Simulation summary

[DFT-r2SCAN] CuBe (Pm-3m), (211) surface, 16.4 Å slab, relaxed in the 1×1 cell, cut between atomic planes 1.09 Å apart, with Cu and Be outermost on both sides, for the Cu atom 0.85 Å below the outermost atom: outward displacement from the bulk site = 0.08 Å, lateral displacement from the bulk site = 0.07 Å, Bader charge = -1.39 e, shortest Cu-Be distance = 2.248 Å
[DFT-PBEsol] Co (P63/mmc, No. 194), step running along [-12-10] that results from misorientation towards (0001) on the (10-11) surface, 9-fold coordinated Co atom (cutoff 2.92 Å) on the unreconstructed (20-23) vicinal surface, monolayer-high steps, 10.0 Å wide terraces with closely spaced top two planes, PBEsol minimum-energy edge termination with 7-fold coordinated Co as its least coordinated atom: outward displacement from the bulk site (normal to the vicinal surface) = -0.02 Å, mean change in its bond lengths from the bulk = -0.5 %, centre of its occupied d states (relative to the Fermi level) = -2.01 eV, atomic magnetic moment = 1.69 μB
[DFT-r2SCAN] TiC (Fm-3m), (211) surface, 15.9 Å slab, relaxed in the 1×1 cell, a cut that shares one atomic plane's atoms between the two sides, with C outermost on one side and Ti on the other, on the side cut with C outermost, for the C atom 1.31 Å below the outermost atom (remark: may depend on the slab's thickness; r2SCAN probably overstates the clean faces' magnetism; the clean faces are a reconstruction, which may need heat to form): outward displacement from the bulk site = 0.14 Å, lateral displacement from the bulk site = 0.15 Å, Bader charge = -1.74 e, shortest C-Ti distance = 2.035 Å, atomic magnetic moment = 0.00 μB
[DFT-r2SCAN] Al3Ir (01-12) surface (P63/mmc, No. 194), Na3As-type structure, 16.0 Å slab relaxed in a 1×1 surface cell, cleaved between planes 0.89 Å apart, mixed Ir/Al termination on both faces, for the Ir atom 0.14 Å below the topmost atom: outward displacement from the bulk site = -0.30 Å, lateral displacement from the bulk site = 0.10 Å, Bader charge = -4.16 e, shortest Ir-Al distance = 2.426 Å
[DFT-r2SCAN] Si (10-10) surface (P63/mmc, No. 194), hexagonal-diamond structure, 19.9 Å slab, relaxed in the 1×1 cell, cut between atomic planes 2.21 Å apart, for the Si atom 1.13 Å below the outermost atom: outward displacement from the bulk site = 0.04 Å, lateral displacement from the bulk site = 0.05 Å, Bader charge = 0.19 e, shortest Si-Si distance = 2.334 Å
[DFT-r2SCAN] GaNi (110) surface (Pm-3m, No. 221), Ga site 2.17 Å under the highest surface atom, optimized 1×1 slab, 16.3 Å thick, cut between layers with spacing d = 2.03 Å, Ni + Ga termination at both top and bottom: outward displacement from the bulk site = 0.01 Å, lateral displacement from the bulk site = 0.00 Å, Bader charge = 0.36 e, shortest Ga-Ni distance = 2.401 Å
[DFT-r2SCAN] InP (111) surface (F-43m, No. 216), P termination, In site 0.73 Å deeper than the outermost atom, 20.5 Å slab with In-terminated back face, cleaved at a 2.56 Å interplanar gap, geometry optimized with 1×1 periodicity (remark: may depend on the slab's thickness): outward displacement from the bulk site = 0.05 Å, lateral displacement from the bulk site = 0.00 Å, Bader charge = 0.94 e, shortest In-P distance = 2.519 Å, atomic magnetic moment = 0.00 μB
[DFT-r2SCAN] MoC (P-6m2), (11-20) surface, WC-type structure, 16.0 Å slab, relaxed in the 1×1 cell, cut between atomic planes 1.46 Å apart, with Mo and C outermost on both sides, for the outermost Mo atom: outward displacement from the bulk site = -0.10 Å, lateral displacement from the bulk site = 0.07 Å, Bader charge = 1.06 e, shortest Mo-C distance = 2.024 Å
[DFT-r2SCAN] SnAu (10-10) surface (P63/mmc, No. 194), NiAs-type structure, 18.9 Å slab, relaxed in the 1×1 cell, cut between atomic planes 1.26 Å apart, with Sn outermost on both sides, for the outermost Sn atom: outward displacement from the bulk site = -0.21 Å, lateral displacement from the bulk site = 0.00 Å, Bader charge = 0.58 e, shortest Sn-Au distance = 2.846 Å
[DFT-r2SCAN] Cd (10-10) surface (P63/mmc, No. 194), slab t = 15.4 Å, (1×1) relaxed, layer spacing at cut d = 1.71 Å, Cd site 0.40 Å below top atom (remark: may depend on the slab's thickness): outward displacement from the bulk site = 0.46 Å, lateral displacement from the bulk site = 0.00 Å, Bader charge = 0.01 e, shortest Cd-Cd distance = 2.96 Å
[DFT-r2SCAN] ZrBaO3 (100) surface (Pm-3m, No. 221), cubic perovskite structure, 16.8 Å slab, relaxed in the 1×1 cell, cut between atomic planes 2.10 Å apart, with Zr and O outermost on one side and Ba and O on the other, on the side cut with Zr and O outermost, for the O atom 2.01 Å below the outermost atom (remark: may depend on the slab's thickness): outward displacement from the bulk site = 0.01 Å, lateral displacement from the bulk site = 0.00 Å, Bader charge = -1.35 e, shortest O-Zr distance = 1.979 Å
[DFT-r2SCAN] VSi2 (10-11) surface (P6222, No. 180), C40 structure, 16.7 Å slab, relaxed in the 1×1 cell, a corrugated cut whose sides interlock by 0.03 Å, with Si outermost on both sides, for the Si atom 1.00 Å below the outermost atom (remark: r2SCAN probably overstates the clean faces' magnetism): outward displacement from the bulk site = 0.00 Å, lateral displacement from the bulk site = 0.17 Å, Bader charge = -0.49 e, shortest Si-V distance = 2.441 Å